Simulation summary

r2SCAN meta-GGA run on AgZn2GaO4 (I-42m, No. 121) finished: lattice thermal conductivity along a at 300 K by the Boltzmann equation in r2SCAN = 3.85 W/(m K), lattice thermal conductivity along b at 300 K by the Boltzmann equation in r2SCAN = 3.85 W/(m K), lattice thermal conductivity along c at 300 K by the Boltzmann equation in r2SCAN = 3.78 W/(m K), free path beyond which half of the heat is carried at 300 K by the Boltzmann equation in r2SCAN = 9.2 nm, mean lattice thermal conductivity with one isotope of each element at 300 K by the Boltzmann equation in r2SCAN = 3.90 W/(m K), share of the heat-carrying phonons' scattering that is by four-phonon collisions at 300 K by the Boltzmann equation in r2SCAN = 22.6 %